DFT results

Ge8SeS3Te4, sheet; PET-MAD-S 1.6 (machine-learned potential) (remark: doubtful: it relaxed to a cell whose proportions differ from the given one's by over 8%); formation energy -0.05 eV/atom
V2AgGa (P21/m); MACE-MPA-0 (machine-learned potential); formation energy -0.01 eV/atom
AgAu3Al2 (Amm2); WC (remark: doubtful: it includes the strain energy of another functional's geometry); formation energy -0.32 eV/atom
Mn2Fe3Ge3 (R-3m); rVV10 (remark: doubtful); formation energy 0.02 eV/atom
WMo2Co2 (I4mm); DFT-r2SCAN; formation energy 0.12 eV/atom
MoW2VSe5Te3 (Pm); r2SCAN+D3(BJ); formation energy -0.49 eV/atom
Sc4CoCu3 (P4/mmm); SevenNet-l3i5 (machine-learned potential); formation energy -0.33 eV/atom
TiV2 (P63/mmc); DFT (LDA) (remark: doubtful: it includes the strain energy of another functional's geometry); formation energy 0.08 eV/atom
β-NaN3; r2SCAN+rVV10; formation energy -0.17 eV/atom [measured: formation enthalpy = 21.25 kJ/mol, or 0.05507 eV/atom (298 K)]
MnAu2Ga (Fm-3m); optPBE-vdW (remark: doubtful: it includes the strain energy of another functional's geometry); formation energy -0.05 eV/atom
La6CN2 (P-1); OFR2 (remark: doubtful: it includes the strain energy of another functional's geometry); formation energy -0.80 eV/atom
Sr3Pd6Sn3AsP2 (Fmm2); PET-MAD-S 1.6 (machine-learned potential); formation energy -0.80 eV/atom
Mg3HfTi2N6 (C2/m); DFT-r2SCAN; formation energy -1.58 eV/atom
MgPd6Zn5 (Cmmm); DFT-HSE06 (remark: doubtful: it includes the strain energy of another functional's geometry); formation energy -0.75 eV/atom
CoCuInSb (Pmn21); PET-OMat-S (machine-learned potential); formation energy 0.06 eV/atom
BaCF (C2/m); PBEsol+D3 (remark: doubtful: it includes the strain energy of another functional's geometry); formation energy -1.95 eV/atom
Pd7Sn8 (P2/m); DFT-PBEsol; formation energy -0.52 eV/atom
LaYAg2 (Fm-3m); DFT-HSE06 (remark: doubtful: it includes the strain energy of another functional's geometry); formation energy -0.30 eV/atom
Cr3W3Os2S8 (P1); MACE-MPA-0 (machine-learned potential); formation energy -0.27 eV/atom
NaLiMnIBr3 (P1); DFT-r2SCAN; formation energy -1.52 eV/atom
ordered RhZn2Ge0.5Si0.5 (P-6m2); DFT-PBEsol; formation energy -0.37 eV/atom
AlGaSeSTe (Cc); MS-PBEl (remark: doubtful: it includes the strain energy of another functional's geometry); formation energy -0.67 eV/atom
Sr4Cu4BiSb3 (Imm2); r2SCAN+D3(BJ)-ATM; formation energy -0.79 eV/atom
TiPt5 (Cmmm); DFT-r2SCAN; formation energy -0.66 eV/atom